Computed values

| Crystal | Symmetry | Case | Method | Remark | Vacuum work function [eV] |
|---|---|---|---|---|---|
| rhombohedral Ti2NbMoC4 | R-3m, No. 166 | (11-20) surface, slab thickness = 7.7 Å | r2SCAN+SOC | - | 3.83 |
| MnPt2Al | - | (110) film, thickness ≈ 12 Å, Zn substituted for the outermost Al | HSE | - | 4.48 |
| Zr2TaFe | - | (110) film, thickness ≈ 9 Å, Mn substituted for the outermost Fe | BLYP | - | 3.04 |
| Zr2VS4Te2 | - | phosphorus dopant on a tellurium site (P(Te)) (next to 2 V and 1 Zr) in a sheet, 1 out of 6 | HSE | doubtful: the k-mesh, or the interpolation on it, may be too coarse | 5.81 |
| Ti3Au4Al | I4/mmm | (100) surface, 8.8 Å film | r²SCAN | doubtful | 4.18 |
| orthorhombic ZnVO3 | Pnma, No. 62 | (001) surface, slab thickness = 10.1 Å | GGA-PBEsol | - | 4.67 |
| Zr2Co2Sn | Cmmm | (100) surface, 5.8 Å film | LDA | - | 3.67 |
| triclinic Ta8Nb5 | P-1, No. 2 | (100) surface, slab thickness = 15.7 Å | r²SCAN | - | 4.11 |
| monoclinic Pd2Au2AgCu2 | C2/m, No. 12 | (001) surface, slab thickness = 17.7 Å | r²SCAN | - | 4.77 |
| tetragonal Ta5VMo4 | P4/mmm, No. 123 | (110) surface, slab thickness = 9.0 Å | GGA-PBEsol | - | 4.72 |
| hexagonal TaSn2 | P6422, No. 181 | (0001) surface, slab thickness = 14.8 Å | LDA | - | 4.51 |
| tetragonal Ti4Fe | I4/m, No. 87 | (100) surface, slab thickness = 7.1 Å | HSE | - | 3.51 |
| hexagonal ZrPdSn | P63/mmc, No. 194 | (11-20) surface, slab thickness = 9.3 Å | r2SCAN+D3(BJ) | - | 4.42 |
| Ta2Ir2AlSb | I-42d | (110) surface, 10.7 Å film | TASK | - | 3.98 |
| tetragonal Y5PtZn4 | P4/mmm, No. 123 | (101) surface, slab thickness = 10.4 Å | HSE | - | 3.33 |
| trigonal CoCuSn2 | P-3m1, No. 164 | (10-10) surface, slab thickness = 13.8 Å | GGA-PBEsol | - | 4.29 |